Relaxed structures from a DFT study of C2H5 adsorbed on Al/Ru-terminated RuAl(110)

They can include metastable forms and reference structures, such as a clean host or a free molecule. Learned potentials proposed many of the starting structures, and made any amorphous part.

A slab (Al32C2H5Ru32), relaxed in rev-vdW-DF2 with the first 32 atoms held:
71
Lattice="10.3674 0 0 -3.4558 9.7744 0 0 0 22.5" pbc="T T F"
Ru 0.864 1.222 6
Al 3.456 1.222 6
Ru 6.048 1.222 6
Al 8.639 1.222 6
Al 0 3.665 6
Ru 2.592 3.665 6
Al 5.184 3.665 6
Ru 7.776 3.665 6
Ru -0.864 6.109 6
Al 1.728 6.109 6
Ru 4.32 6.109 6
Al 6.912 6.109 6
Al -1.728 8.553 6
Ru 0.864 8.553 6
Al 3.456 8.553 6
Ru 6.048 8.553 6
Al 0 0 8.116
Ru 2.592 0 8.116
Al 5.184 0 8.116
Ru 7.776 0 8.116
Ru -0.864 2.444 8.116
Al 1.728 2.444 8.116
Ru 4.32 2.444 8.116
Al 6.912 2.444 8.116
Al -1.728 4.887 8.116
Ru 0.864 4.887 8.116
Al 3.456 4.887 8.116
Ru 6.048 4.887 8.116
Ru -2.592 7.331 8.116
Al 0 7.331 8.116
Ru 2.592 7.331 8.116
Al 5.184 7.331 8.116
Ru 0.863 1.222 10.216
Ru 6.037 1.231 10.205
Al 8.632 1.216 10.209
Al -0.002 3.677 10.209
Ru 2.6 3.663 10.202
Al 5.183 3.662 10.226
Ru 7.777 3.665 10.21
Ru -0.878 6.116 10.197
Al 1.722 6.101 10.206
Ru 4.316 6.107 10.21
Al 6.906 6.106 10.222
Ru 0.862 8.549 10.206
Al -1.719 8.58 10.242
Al 3.464 8.557 10.21
Ru 6.058 8.552 10.21
Al 3.449 1.209 10.25
Al 0 0.01 12.337
Al 6.886 2.43 12.35
Al 1.666 2.488 12.264
Ru 9.468 2.455 12.29
Al 3.462 4.846 12.335
Al -1.731 4.902 12.34
Ru 0.854 4.911 12.303
Ru 6.053 4.878 12.304
Ru -2.578 7.337 12.296
Al 0.013 7.345 12.299
Ru 2.614 7.296 12.285
Al 5.202 7.322 12.346
Al 1.77 9.727 12.28
Ru 4.333 9.769 12.305
Ru 4.327 2.39 12.378
Ru 2.581 0.053 12.526
C 2.949 1.591 14.088
H -0.725 9.08 14.204
H 3.928 2.197 14.257
H 2.143 2.233 14.487
C 2.999 0.289 14.84
H 3.993 0.046 15.238
H 2.232 0.222 15.625

A slab (Al32C2H5Ru32), relaxed in rev-vdW-DF2 with the first 32 atoms held:
71
Lattice="10.3674 0 0 -3.4558 9.7744 0 0 0 22.5" pbc="T T F"
Ru 0.864 1.222 6
Al 3.456 1.222 6
Ru 6.048 1.222 6
Al 8.639 1.222 6
Al 0 3.665 6
Ru 2.592 3.665 6
Al 5.184 3.665 6
Ru 7.776 3.665 6
Ru -0.864 6.109 6
Al 1.728 6.109 6
Ru 4.32 6.109 6
Al 6.912 6.109 6
Al -1.728 8.553 6
Ru 0.864 8.553 6
Al 3.456 8.553 6
Ru 6.048 8.553 6
Al 0 0 8.116
Ru 2.592 0 8.116
Al 5.184 0 8.116
Ru 7.776 0 8.116
Ru -0.864 2.444 8.116
Al 1.728 2.444 8.116
Ru 4.32 2.444 8.116
Al 6.912 2.444 8.116
Al -1.728 4.887 8.116
Ru 0.864 4.887 8.116
Al 3.456 4.887 8.116
Ru 6.048 4.887 8.116
Ru -2.592 7.331 8.116
Al 0 7.331 8.116
Ru 2.592 7.331 8.116
Al 5.184 7.331 8.116
Ru 0.867 1.222 10.206
Al 3.46 1.22 10.208
Ru 6.053 1.218 10.214
Al 8.644 1.23 10.222
Al -0.003 3.661 10.204
Ru 2.583 3.663 10.208
Al 5.187 3.663 10.209
Ru 7.774 3.671 10.208
Ru -0.864 6.099 10.207
Ru 4.314 6.117 10.203
Al 6.907 6.114 10.21
Al 3.452 8.546 10.23
Al -1.732 8.555 10.209
Ru 0.872 8.551 10.198
Ru 6.042 8.558 10.214
Al 1.723 6.102 10.265
Ru 2.587 0.016 12.296
Ru 7.777 0.005 12.304
Al 10.357 0.024 12.343
Ru 4.336 2.419 12.296
Al 6.936 2.444 12.343
Ru -0.83 2.494 12.309
Al 1.739 2.455 12.325
Al 3.51 4.847 12.263
Al -1.718 4.905 12.334
Ru 6.066 4.89 12.298
Al 5.153 7.329 12.346
Ru 7.754 7.338 12.299
Al -0.052 7.372 12.257
Al 1.735 9.738 12.343
Ru 2.567 7.281 12.406
Ru 0.902 4.931 12.473
C 1.662 6.013 14.203
H 2.283 7.013 14.244
H 0.71 6.346 14.654
H 3.375 4.801 14.892
C 2.355 5.08 15.205
H 1.78 4.15 15.335
H 2.43 5.567 16.194

A slab (Al32C2H5Ru32), relaxed in rev-vdW-DF2 with the first 32 atoms held:
71
Lattice="10.3674 0 0 -3.4558 9.7744 0 0 0 22.5" pbc="T T F"
Ru 0.864 1.222 6
Al 3.456 1.222 6
Ru 6.048 1.222 6
Al 8.639 1.222 6
Al 0 3.665 6
Ru 2.592 3.665 6
Al 5.184 3.665 6
Ru 7.776 3.665 6
Ru -0.864 6.109 6
Al 1.728 6.109 6
Ru 4.32 6.109 6
Al 6.912 6.109 6
Al -1.728 8.553 6
Ru 0.864 8.553 6
Al 3.456 8.553 6
Ru 6.048 8.553 6
Al 0 0 8.116
Ru 2.592 0 8.116
Al 5.184 0 8.116
Ru 7.776 0 8.116
Ru -0.864 2.444 8.116
Al 1.728 2.444 8.116
Ru 4.32 2.444 8.116
Al 6.912 2.444 8.116
Al -1.728 4.887 8.116
Ru 0.864 4.887 8.116
Al 3.456 4.887 8.116
Ru 6.048 4.887 8.116
Ru -2.592 7.331 8.116
Al 0 7.331 8.116
Ru 2.592 7.331 8.116
Al 5.184 7.331 8.116
Ru 0.861 1.222 10.207
Al 3.452 1.214 10.222
Ru 6.042 1.225 10.214
Al 8.635 1.224 10.208
Al 0.004 3.663 10.209
Ru 2.597 3.66 10.214
Al 5.188 3.671 10.23
Ru 7.767 3.667 10.198
Ru -0.864 6.119 10.207
Al 1.733 6.104 10.21
Ru 4.325 6.101 10.203
Ru 0.865 8.547 10.208
Al -1.725 8.557 10.204
Al 3.453 8.554 10.209
Ru 6.057 8.555 10.208
Al 6.916 6.116 10.265
Al 5.159 -0.001 12.343
Ru 7.759 0.024 12.296
Ru -0.859 2.428 12.296
Al 1.739 2.42 12.343
Ru 4.319 2.438 12.304
Al 6.905 2.48 12.342
Al -1.676 4.846 12.257
Ru 0.885 4.88 12.299
Al 3.486 4.888 12.346
Al -0.011 7.313 12.335
Ru 2.573 7.328 12.298
Al 5.129 7.37 12.263
Ru -0.898 9.724 12.309
Al 6.9 9.763 12.326
Ru 6.072 4.936 12.406
Ru 7.736 7.287 12.474
H 6.365 5.198 14.242
C 6.97 6.207 14.202
H 7.926 5.887 14.655
H 5.24 7.398 14.887
C 6.262 7.129 15.204
H 6.825 8.064 15.34
H 6.186 6.637 16.19

A slab (Al32C2H5Ru32), relaxed in rev-vdW-DF2 with the first 32 atoms held:
71
Lattice="10.3674 0 0 -3.4558 9.7744 0 0 0 22.5" pbc="T T F"
Ru 0.864 1.222 6
Al 3.456 1.222 6
Ru 6.048 1.222 6
Al 8.639 1.222 6
Al 0 3.665 6
Ru 2.592 3.665 6
Al 5.184 3.665 6
Ru 7.776 3.665 6
Ru -0.864 6.109 6
Al 1.728 6.109 6
Ru 4.32 6.109 6
Al 6.912 6.109 6
Al -1.728 8.553 6
Ru 0.864 8.553 6
Al 3.456 8.553 6
Ru 6.048 8.553 6
Al 0 0 8.116
Ru 2.592 0 8.116
Al 5.184 0 8.116
Ru 7.776 0 8.116
Ru -0.864 2.444 8.116
Al 1.728 2.444 8.116
Ru 4.32 2.444 8.116
Al 6.912 2.444 8.116
Al -1.728 4.887 8.116
Ru 0.864 4.887 8.116
Al 3.456 4.887 8.116
Ru 6.048 4.887 8.116
Ru -2.592 7.331 8.116
Al 0 7.331 8.116
Ru 2.592 7.331 8.116
Al 5.184 7.331 8.116
Ru 0.854 1.223 10.21
Al 3.447 1.216 10.209
Ru 6.049 1.226 10.206
Al 8.63 1.193 10.241
Al 0.007 3.669 10.223
Ru 2.596 3.667 10.211
Al 5.191 3.674 10.207
Ru 7.791 3.658 10.197
Ru -0.867 6.11 10.21
Al 1.728 6.112 10.227
Ru 4.311 6.112 10.202
Al 6.913 6.097 10.209
Ru 0.875 8.543 10.204
Al -1.72 8.56 10.21
Ru 6.049 8.553 10.216
Al 3.463 8.566 10.251
Ru 2.579 0.006 12.306
Al 5.143 0.047 12.279
Al 6.898 2.429 12.299
Ru 9.489 2.436 12.294
Al 1.708 2.453 12.346
Ru 4.297 2.478 12.285
Ru 0.86 4.897 12.305
Al 3.451 4.928 12.336
Ru 6.058 4.864 12.304
Al 8.644 4.872 12.34
Ru -2.557 7.318 12.29
Al 0.025 7.345 12.35
Al 5.244 7.286 12.264
Al 6.914 9.764 12.337
Ru 2.585 7.385 12.378
Ru 4.332 9.721 12.526
C 3.961 8.181 14.085
H 7.631 0.693 14.205
H 2.981 7.574 14.254
H 4.766 7.538 14.485
C 3.912 9.483 14.84
H 2.919 9.723 15.239
H 4.68 9.548 15.624

A slab (Al32C2H5Ru32), relaxed in rev-vdW-DF2 with the first 32 atoms held:
71
Lattice="10.3674 0 0 -3.4558 9.7744 0 0 0 22.5" pbc="T T F"
Ru 0.864 1.222 6
Al 3.456 1.222 6
Ru 6.048 1.222 6
Al 8.639 1.222 6
Al 0 3.665 6
Ru 2.592 3.665 6
Al 5.184 3.665 6
Ru 7.776 3.665 6
Ru -0.864 6.109 6
Al 1.728 6.109 6
Ru 4.32 6.109 6
Al 6.912 6.109 6
Al -1.728 8.553 6
Ru 0.864 8.553 6
Al 3.456 8.553 6
Ru 6.048 8.553 6
Al 0 0 8.116
Ru 2.592 0 8.116
Al 5.184 0 8.116
Ru 7.776 0 8.116
Ru -0.864 2.444 8.116
Al 1.728 2.444 8.116
Ru 4.32 2.444 8.116
Al 6.912 2.444 8.116
Al -1.728 4.887 8.116
Ru 0.864 4.887 8.116
Al 3.456 4.887 8.116
Ru 6.048 4.887 8.116
Ru -2.592 7.331 8.116
Al 0 7.331 8.116
Ru 2.592 7.331 8.116
Al 5.184 7.331 8.116
Ru 0.865 1.222 10.216
Al 3.464 1.229 10.21
Ru 6.058 1.212 10.205
Al 8.646 1.235 10.25
Al -0.01 3.637 10.241
Ru 2.581 3.667 10.21
Al 5.175 3.66 10.209
Ru 7.777 3.669 10.206
Ru -0.849 6.102 10.197
Al 1.735 6.112 10.223
Ru 4.324 6.11 10.211
Al 6.919 6.117 10.207
Al -1.727 8.54 10.209
Ru 0.861 8.553 10.21
Al 3.456 8.555 10.226
Ru 6.039 8.555 10.202
Al 5.209 0.014 12.35
Al 1.729 2.433 12.337
Ru 4.307 2.449 12.306
Al 6.87 2.491 12.28
Ru 0.85 4.88 12.295
Al 3.436 4.897 12.346
Ru 6.025 4.922 12.285
Al 8.626 4.872 12.3
Ru -2.581 7.307 12.303
Al 0.004 7.315 12.34
Ru 2.588 7.341 12.305
Al 5.179 7.372 12.336
Al -3.394 9.729 12.264
Ru -0.828 9.762 12.29
Ru 7.768 0.053 12.377
Ru 9.514 2.389 12.525
C 9.148 0.849 14.086
H -1.011 3.136 14.204
H 8.168 0.242 14.253
H 9.953 0.205 14.485
C 9.099 2.151 14.84
H 8.106 2.389 15.242
H -0.5 2.217 15.622
